First-principles data

[GGA-PBEsol] (11-20)-oriented LaAuAsH surface (space group P3m1), 10.8 Å film (remark: doubtful: the gap is so narrow that the bands may be crossed or inverted): calculated E_g (direct) = 0.512 eV